{"compound": "YLuGe2O7", "space_group": "C2", "method": "DFT-PBEsol", "G_VRH [GPa]": 47.70, "modulus of elasticity (Hill average) [GPa]": 127.5, "frequency of the highest optical mode at Γ in the computed cell [cm⁻¹]": 909.6, "excess enthalpy over a mechanical mixture of C2/m Lu2Ge2O7 and C2/m Y2Ge2O7 [meV per atom]": -2.509, "isotropic Poisson ratio (VRH)": 0.337, "longitudinal acoustic velocity (polycrystalline average) [km s⁻¹]": 5.819}
{"compound": "HZn2BO4", "space_group": "P21", "method": "DFT-PBEsol", "G_VRH [GPa]": 23.28, "modulus of elasticity (Hill average) [GPa]": 55.34, "isotropic Poisson ratio (VRH)": 0.189}
{"compound": "FeCo4Al3", "space_group": "P4/mmm", "method": "PET-OMat-S (machine-learned potential)", "G_VRH [GPa]": 98.78, "modulus of elasticity (Hill average) [GPa]": 248.7, "elastic stiffness constant C11 [GPa]": 255.6, "elastic stiffness constant C12 [GPa]": 128.9, "elastic stiffness constant C13 [GPa]": 131.8, "elastic stiffness constant C33 [GPa]": 249.6}
{"compound": "Mn2IrAl", "space_group": "F-43m", "method": "MACE-MPA-0 (machine-learned potential)", "G_VRH [GPa]": 65.26, "modulus of elasticity (Hill average) [GPa]": 171.1, "elastic stiffness constant C11 [GPa]": 187.7, "elastic stiffness constant C12 [GPa]": 132.1, "elastic stiffness constant C44 [GPa]": 114.1, "isotropic Poisson ratio (VRH)": 0.311}
{"compound": "Y6CoSb2", "space_group": "P-62m", "method": "PET-OMat-S (machine-learned potential)", "G_VRH [GPa]": 30.94, "modulus of elasticity (Hill average) [GPa]": 78.87, "elastic stiffness constant C11 [GPa]": 97.36, "elastic stiffness constant C12 [GPa]": 45.57, "elastic stiffness constant C13 [GPa]": 39.81, "elastic stiffness constant C33 [GPa]": 82.88}
{"compound": "Zn5SSe4", "space_group": "I-4", "method": "PET-MAD-S 1.6 (machine-learned potential)", "G_VRH [GPa]": 30.90, "modulus of elasticity (Hill average) [GPa]": 79.71, "elastic stiffness constant C11 [GPa]": 97.58, "elastic stiffness constant C12 [GPa]": 41.87, "elastic stiffness constant C13 [GPa]": 50.29, "elastic stiffness constant C33 [GPa]": 89.30}
{"compound": "CdHg2S3", "space_group": "Cc", "method": "Stillinger-Weber (force field)", "G_VRH [GPa]": 29.35, "modulus of elasticity (Hill average) [GPa]": 76.67, "frequency of the highest optical mode at Γ in the computed cell [cm⁻¹]": 362.4, "isotropic Poisson ratio (VRH)": 0.306, "longitudinal acoustic velocity (polycrystalline average) [km s⁻¹]": 3.947, "vt (polycrystal) [km s⁻¹]": 2.087}
{"compound": "Ag7Cu3", "space_group": "P4mm", "method": "PET-OMAD-S (machine-learned potential)", "G_VRH [GPa]": 37.45, "modulus of elasticity (Hill average) [GPa]": 102.1, "elastic stiffness constant C11 [GPa]": 172.3, "elastic stiffness constant C12 [GPa]": 82.91, "elastic stiffness constant C13 [GPa]": 116.5, "elastic stiffness constant C33 [GPa]": 140.6}